DFT results

Ni5Pd (space group No. 189), silver-for-nickel substitution (AgNi) (next to 9 Ni and 3 Pd), substitution level 1/30 by PBEsol -> density of states within about 0.4 eV of the Fermi level 1.586 states/eV per atom, spin polarisation near the Fermi level -71.37 %, net spin moment of the cell 21.69 μB, largest spin moment on one atom 0.737 μB
Co3NiSiGe (space group Pmn21), neutral Si vacancy, 24-atom cell by r2SCAN+rVV10 -> density of states within about 0.4 eV of the Fermi level 0.651 states/eV per atom, spin polarisation near the Fermi level -41.90 %, net spin moment of the cell 15.41 μB, largest spin moment on one atom 1.674 μB
Ni3La4Sb8 (space group No. 42), lead-for-antimony substitution (PbSb) (site 3 of 3), substitution level 1/16 by optB88-vdW -> density of states within about 0.4 eV of the Fermi level 0.556 states/eV per atom
lautite (CuAsS), iron-for-copper substitution (FeCu), substitution level 1/8 by WC -> density of states within about 0.4 eV of the Fermi level 0.160 states/eV per atom, spin polarisation near the Fermi level -43.84 %, net spin moment of the cell 2.935 μB, largest spin moment on one atom 2.633 μB
AlLa2SrO (space group No. 10), nitrogen-for-oxygen substitution (NO), substitution level 1/6 by r2SCAN+D4 -> density of states within about 0.4 eV of the Fermi level 0.461 states/eV per atom
CaAuMg2Ga (space group Fmm2) by PBEsol -> density of states within about 0.4 eV of the Fermi level 0.539 states/eV per atom
Ti2GaN (space group P63/mmc), Bi substituting for Ti, 1 in 16 by BEEF-vdW -> density of states within about 0.4 eV of the Fermi level 0.491 states/eV per atom
HfCoPdIn (space group F-43m), Ni substituting for Pd, 1 in 8 by PBEsol -> density of states within about 0.4 eV of the Fermi level 0.750 states/eV per atom, largest spin moment on one atom 0.853 μB